Calculated properties

Compound	Symmetry	Case	Functional	Remark	Result
Al-substituted rutile TiO₂ (8-f.u. supercell, 2 Al_Ti, 1 oxygen vacancy)	-	lowest-energy configuration found, (110) film epitaxially strained to SnO₂, space group P1, ideal rutile axes with a ≤ b, single domain at 0 K and constant strain	LDA	the same calculation in r2SCAN+rVV10 missed its lab check; the cell is polar, so this may be a frozen ferroelectric's response; undoped rutile TiO2 comes out much too soft	permittivity between fields of ±1 MV/cm (normal to the film) 44.6; polarization induced by 1 MV/cm (normal to the film, in the stiffer sense) 3.63 μC/cm²; energy density stored at 1 MV/cm (normal to the film, in the stiffer sense) 1.77 J/cm³
Cu₂O(100) with 5.6×10¹⁴ cm⁻² bridging OH (copper native oxide model)	-	Mo(CO)6 adsorbed, surface cell area 1.43 nm²	r2SCAN+rVV10	-	change in the cell's dipole moment on adsorption (positive if its positive end points outward) 0.02 e Å; zero-point correction to the adsorption energy 0.02 eV; harmonic entropy of adsorption (250 °C, 1 bar) -168 J/(mol K)
α-alumina	-	F–H defect pair (F_O–Hᵢ), lowest-energy configuration for each charge state	DD-r2SCAN	not checked against measurements	relaxation volume (charge -2, Fermi level at the valence band top) 14.2 Å³; relaxation volume (charge -2, Fermi level at the conduction band bottom) -1.9 Å³; slope of the formation energy with tensile biaxial strain in the (001) plane (charge -2, Fermi level at the valence band top) -706 meV/%; slope of the formation energy with tensile strain under uniaxial stress along [100] (charge -2, Fermi level at the valence band top, minimum over orientations) -351 meV/%; slope of the formation energy with tensile strain under uniaxial stress along [100] (charge -2, Fermi level at the valence band top, maximum over orientations) -108 meV/%
an isolated pair of neutral Sc and Ga atoms	-	lowest electronic state found, the interaction energy over the bare nuclei's repulsion	scalar-relativistic r2SCAN	not checked against measurements	screening function (0.2 Å apart) 0.253; screening function (0.25 Å apart) 0.192; screening function (0.3 Å apart) 0.149; screening function (0.35 Å apart) 0.119; screening function (0.4 Å apart) 0.0971; screening function (0.45 Å apart) 0.0789
gas-phase reaction CH3CH2CCH → CH2CCH + CH3	-	-	a collision-limit estimate on ωB97M(2)//PBE0-D3(BJ) with Lindemann falloff	not checked against measurements	log10 of an upper bound on the rate constant in s⁻¹ (300 °C, in 100 Pa of N2) -12.3
amorphous InGaO_x (In/Ga = 3/1)	-	O atom (bonded to 2 In and 1 Ga; 3.90 Å from the defect) at interstitial H (charge -1; as a hydroxyl; nearest metals In at 2.6 Å, In at 2.7 Å, In at 2.8 Å, In at 2.9 Å and In at 3.1 Å)	r²SCAN	not checked against measurements; a learned potential made the glass; it may ionize in a larger cell; metals trap two of the electrons, and in HSE06 such forms are almost never as stable as charge +1; without the cell's charged background, about 0.2 eV higher per unit of positive charge; with the core hole its sign may differ	initial-state O 1s binding-energy shift (relative to its element's mean in the defect-free film) -0.15 eV; initial-state O 1s binding-energy shift (relative to the same atom without the defect) 0.14 eV
Si₃N₄(0001) (β phase, NH₂: 6.0 nm⁻², NH: 6.0 nm⁻²)	-	Si atom (in ClHSi; bonded to H and Cl, and to N of the surface) of the adsorbed product of the step N-SiH2Cl* + H → N-SiHCl* + H2 (earlier: SiH2Cl2 binds at N-H and loses Cl as HCl), adsorption density 0.67 nm⁻²	r2SCAN on r2SCAN+rVV10 geometries	the product may have lower forms; less sure, as electrons probably drifted into a level that the hole pulls down	Bader charge of Si (with the core hole, counting its charge) 1.71 e; local spin moment of Si (with the core hole) 0.19 μB; adsorbate's gain of Bader electrons with the core hole (which overstates the charge transfer) 0.66
process IrHF₂(g) + e⁻ → IrHF(g) + F⁺(g) + 2e⁻	-	-	CCSD(T)//ωB97X-D3(BJ)	not checked against measurements; a ground state's spin is unsure	thermochemical threshold energy at 0 K 22.09 eV
isolated S⁰–Ir⁰ atom pair	-	b = 0 trajectory on the lowest electronic state found, as a function of relative translational energy	scalar-relativistic ωB97M-V	not checked against measurements	distance of closest approach (at 300 eV) 0.824 Å; distance of closest approach (at 1000 eV) 0.590 Å; distance of closest approach (at 3000 eV) 0.4159 Å
wurtzite AlN with 8.33% B on the cation sublattice	-	+1% biaxially strained (0001) film, disorder represented by a single Al₄₄B₄N₄₈ SQS, concerted polarization flip through the flat-layered hexagonal structure	r2SCAN+rVV10	-	volume per cation site (at the transition state) 18.61 Å³; c/a ratio (at the transition state) 1.454; computed band gap (at the transition state) 4.1 eV
SiO2 on Si0.5Ge0.5(001) strained to Si	-	Si atom (bonded to 2 Si at 2.35 Å and 2 Ge at 2.38 Å; 9.1 Å into the Si0.5Ge0.5 from the interface) in a stack	r2SCAN ΔSCF on HSE06 geometries	atoms' shifts narrowly missed their lab check; one small model of the interface; the alloy is an ordered stand-in; the frozen core made Si's shifts 12% too large in test molecules	core-level Si 2p binding-energy shift (relative to the mean line inside the Si0.5Ge0.5) 0.00 eV
Al	Fm-3m	interstitial P	RPBE + defect scattering theory	a host atom left its site as it relaxed	residual resistivity in the dilute limit 3.90 μΩ cm per at.%
gaseous BF2(thf)	-	name: difluoro(tetrahydrofuran)boron	ωB97M-V//ωB97X-D3(BJ)	not checked against measurements	adiabatic electron affinity (the anion is in loosely held pieces) 1.04 eV
tetragonal (P42/nmc) Hf₀.₅Zr₀.₅O₂:Mn with Mn at a cation-site fraction of 6.25% and compensating V_O at an O-site fraction of 3.12%	-	zero pressure, one Hf₁₅Zr₁₅Mn₂O₆₂ SQS	r2SCAN+rVV10	-	effective coordination number of Mn 5.2; mean bond length of Mn 2.130 Å; effective coordination number of Hf 6.5; mean bond length of Hf 2.130 Å; effective coordination number of Zr 6.8; mean bond length of Zr 2.157 Å
Al substituting for Co at the coincidence interface of Si-terminated CoSi2(111) with Ru(0001)	-	solute coverage 1 atom per 0.86 nm², 7:13 coincidence cell, 5.2° rotation, Ru strained 2% and 2%	r²SCAN	not checked against measurements; an idealized interface, with no sites tried inside the Ru; the conductor would break within itself first	free-surface segregation energy from a substitutional site in bulk CoSi2 (negative if bound) (solute on the CoSi2 fracture surface) -1.79 eV
the reaction Ti(CH3NCH2)(N(CH3)2)Cl2* → Ti(N(CH3)2)Cl2* + CH3NCH2* on Al-terminated γ-TiAl(110)	-	-	r2SCAN+rVV10//rev-vdW-DF2	the same calculation in rev-vdW-DF2 missed its lab check; the slab's lower magnetic state isn't used	activation barrier from the adsorbed reactant 0.68 eV